First-principles data

Cu8Li5Zn [C2/m] by WC (remark: doubtful: it includes the strain energy of another functional's geometry) => ΔE_mix vs. Immm Cu4Zn3 and Immm Cu4Li3 -17.47 meV/atom